Calculated properties

Calculations on Ba3MnS6U (space group R-3c) with r²SCAN+rVV10 yield a root-mean-square displacement of Ba along one axis at 0 K of 0.039 Å, a root-mean-square displacement of Mn along one axis at 0 K of 0.050 Å, a root-mean-square displacement of U along one axis at 0 K of 0.030 Å and a root-mean-square displacement of S along one axis at 0 K of 0.054 Å.
With DFT-r2SCAN, we obtain for KNaO (space group P4/nmm) a root-mean-square displacement of K along one axis at 0 K of 0.067 Å, a root-mean-square displacement of Na along one axis at 0 K of 0.063 Å and a root-mean-square displacement of O along one axis at 0 K of 0.067 Å.
With r²SCAN+rVV10, we obtain for SrMg2Bi2 (space group P-3m1) a root-mean-square displacement of Sr along one axis at 0 K of 0.047 Å, a root-mean-square displacement of Mg along one axis at 0 K of 0.062 Å and a root-mean-square displacement of Bi along one axis at 0 K of 0.036 Å.
Calculations on AlGd3S7Zn (space group P6_3) with DFT-r2SCAN yield a root-mean-square displacement of Gd along one axis at 0 K of 0.037 Å, a root-mean-square displacement of Zn along one axis at 0 K of 0.051 Å, a root-mean-square displacement of Al along one axis at 0 K of 0.051 Å and a root-mean-square displacement of S along one axis at 0 K of 0.052 Å.
With DFT-r2SCAN, we obtain for Na3Ca3GaP4 (space group P63mc) a root-mean-square displacement of Na along one axis at 0 K of 0.074 Å, a root-mean-square displacement of Ca along one axis at 0 K of 0.055 Å, a root-mean-square displacement of Ga along one axis at 0 K of 0.043 Å and a root-mean-square displacement of P along one axis at 0 K of 0.054 Å.
With DFT-r2SCAN, we obtain for AlMo2NaO8 (space group C2/c) a root-mean-square displacement of Na along one axis at 0 K of 0.074 Å, a root-mean-square displacement of Al along one axis at 0 K of 0.046 Å, a root-mean-square displacement of Mo along one axis at 0 K of 0.036 Å and a root-mean-square displacement of O along one axis at 0 K of 0.064 Å.
With DFT-r2SCAN, we obtain for AuCrSe3Sn (space group Cmcm) a root-mean-square displacement of Au along one axis at 0 K of 0.040 Å, a root-mean-square displacement of Cr along one axis at 0 K of 0.046 Å, a root-mean-square displacement of Sn along one axis at 0 K of 0.044 Å and a root-mean-square displacement of Se along one axis at 0 K of 0.043 Å.
Calculations on LuO9Ta3 (space group Pnma) with DFT-r2SCAN yield a root-mean-square displacement of Lu along one axis at 0 K of 0.031 Å, a root-mean-square displacement of Ta along one axis at 0 K of 0.026 Å and a root-mean-square displacement of O along one axis at 0 K of 0.053 Å.
Calculations on CuGa5Se8 (space group P-42m) with DFT-r2SCAN yield a root-mean-square displacement of Cu along one axis at 0 K of 0.054 Å, a root-mean-square displacement of Ga along one axis at 0 K of 0.044 Å and a root-mean-square displacement of Se along one axis at 0 K of 0.043 Å.
Calculations on La2O6VZn (space group P2_1/c) with r²SCAN+U yield a root-mean-square displacement of La along one axis at 0 K of 0.034 Å, a root-mean-square displacement of Zn along one axis at 0 K of 0.040 Å, a root-mean-square displacement of V along one axis at 0 K of 0.037 Å and a root-mean-square displacement of O along one axis at 0 K of 0.058 Å.
Calculations on GeN3Ti4 (space group P6_3/mmc) with DFT-r2SCAN yield a root-mean-square displacement of Ti along one axis at 0 K of 0.038 Å, a root-mean-square displacement of Ge along one axis at 0 K of 0.042 Å and a root-mean-square displacement of N along one axis at 0 K of 0.049 Å.
Calculations on LaTeCl (space group P4/nmm) with r²SCAN+rVV10 yield a root-mean-square displacement of La along one axis at 0 K of 0.037 Å, a root-mean-square displacement of Te along one axis at 0 K of 0.039 Å and a root-mean-square displacement of Cl along one axis at 0 K of 0.054 Å.